Simulation summary

According to LDA on r2SCAN+rVV10 geometries, an O vacancy at the 180° domain wall on (010) in polar orthorhombic (Pca2₁) HfO2 (with the tetragonal pattern kept and the polar layers in register, at -1% biaxial strain across the polar axis, charge +2, defect at (0.25, 0.75, 0.25) of the non-polar parent's cell, 3-fold O site, one defect per 53 Å² of wall) (remark: not checked against measurements; the wall slides freely from some places; the wall is held partway through a step, so it depends on the defects' spacing; uncorrected for its images' field, which can attract the wall) has a binding energy to the wall (positive if they attract) of 0.702 eV. According to rev-vdW-DF2, NH3 adsorbed on Al-terminated Al3Ta(110) has a shortest bond from adsorbate N to surface Al of 2.10 Å and a N-H bond length within the adsorbate of 1.03 Å. At the LAK on r2SCAN geometries level, an H atom (neighbours Zn at 1.89 Å (which has 5 O), Zn at 2.18 Å (4 O); nearest O at 2.19 and 2.48 Å) with the most spin in its sphere at interstitial H (charge 0; as H on metal; nearest metals Zn at 1.9 Å, Zn at 2.2 Å, Zn at 2.7 Å, Zn at 2.7 Å and Zn at 2.9 Å) in amorphous indium-zinc oxide (1:3 In:Zn) (remark: a learned potential made the glass; this form is never the stable one in HSE06) shows an isotropic ¹H hyperfine coupling of 1071 MHz, a principal ¹H hyperfine value (smallest in size) of 1067 MHz, a principal ¹H hyperfine value (middle in size) of 1072 MHz and a principal ¹H hyperfine value (largest in size) of 1075 MHz. According to RPBE, BH3 adsorbate on the clean (110) surface of molybdenum (coverage 0.89 × 10¹⁴ cm⁻², molecular state) (remark: the same calculation in r2SCAN+rVV10 missed its lab check; counts from the monomer, though the vapour can be largely dimers) has an adsorption energy (negative if bound) of -2.48 eV.